Computed values

gaseous APTES, name: (3-aminopropyl)triethoxysilane / binary-encounter-Bethe (BEB) theory on G0W0 levels//ωB97X-D3(BJ) (remark: not checked against measurements) / kiz (Maxwellian, Te = 2 eV): 6.7e-16 m³/s / kiz (Maxwellian, Te = 3 eV): 6e-15 m³/s / kiz (Maxwellian, Te = 5 eV): 4.3e-14 m³/s / kiz (Maxwellian, Te = 10 eV): 2.4e-13 m³/s
amorphous In-Ga-O with In:Ga = 1:1, Ga atom (bonded to 4 O; 2.51 Å from the defect) at an O vacancy (charge +2; the missing O was bonded to 3 In and 1 Ga; nearest metals In at 2.4 Å, In at 2.4 Å, Ga at 2.5 Å, In at 2.6 Å and Ga at 3.1 Å) / r2SCAN meta-GGA (remark: not checked against measurements; a learned potential made the glass; includes a lasting rearrangement of the glass; without the cell's charged background, about 0.2 eV higher per unit of positive charge; with the core hole its sign may differ) / initial-state Ga 1s core-level binding energy shift relative to the Ga average in the defect-free film: 0.11 eV / initial-state ΔBE(Ga 1s) vs. the same atom without the defect: 0.01 eV
breaking of the silicon–silicon bond in SiF₃-Si(SiH₃)₂GeH₃ (a molecular model of SiGe) by the HF₂⁻ ion in water, associative pathway, 3 additional explicit waters, etchant concentration 1 mol/L / r2SCAN-D4/SMD//B3LYP-D4 (remark: this method missed its lab check; no saddle was found, so a constrained structure stands in for it) / activation free energy from the separated reactants to the first transition state (Si–F bond formation) at 25 °C: 22.1 kJ/mol
CH₃C(CH)CH₃* → CH₃C(C)CH₃* + H* on the Al-terminated D0₂₃ ZrAl₃(110) surface / r2SCAN+rVV10//rev-vdW-DF2 (remark: the same calculation in rev-vdW-DF2 missed its lab check) / transition-state energy relative to the adsorbed reactant: 0.97 eV
m-ZrO₂, complex formed by Si replacing Zr and Sr replacing Zr, charge -1, spin 1/2, about C1 symmetry, nucleus: Si with 4 O at 1.62 to 1.69 Å, part of the defect, 3.07 Å from the atom with the most spin / DD-PBE0 on HSE06 geometries (remark: this charge is never the stable one) / net spin within the atom's Voronoi cell: -0.001 electrons
amorphous Ga-Zn-O with Ga:Zn = 5:1, O atom (bonded to 2 Ga and 1 Zn; 2.53 Å from the defect) at an O vacancy holding two H (charge 0; as two H on metals; the missing O was bonded to 3 Ga; nearest metals Ga at 1.8 Å, Ga at 2.1 Å, Ga at 2.2 Å, Ga at 3.1 Å and Zn at 3.4 Å) / LAK on r2SCAN geometries (remark: such values missed their lab check; a learned potential made the glass) / ¹⁷O quadrupolar coupling constant C_Q: 4.95 MHz
gaseous cyclo[C(CHCHO)CHCHCHCH] / PBE0-D3(BJ) / C–O distance: 1.21 angstrom / minimum C–H bond length: 1.080 angstrom / maximum C-H bond length: 1.11 angstrom / nearest-neighbor C-C distance: 1.340 angstrom / maximum C-C bond length: 1.47 angstrom
beta-Ga₂O₃, complex formed by C replacing O and Ca replacing Ga, charge 0, spin 1/2, on the O site with 3 Ga at a mean 1.91 Å and the Ga site with 6 O at a mean 2.00 Å, about C1 symmetry, nucleus: O with 3 Ga at 1.83 to 1.99 Å, 2.71 Å from the atom with the most spin / PBEsol on HSE06 geometries / Fermi contact hyperfine coupling a_iso of ¹⁷O: -24.2 MHz / axial component of the ¹⁷O hyperfine tensor, (A∥ − A_iso)/2: -5.04 MHz / ¹⁷O CQ: 4.72 MHz / net spin within the atom's Voronoi cell: 0.033 electrons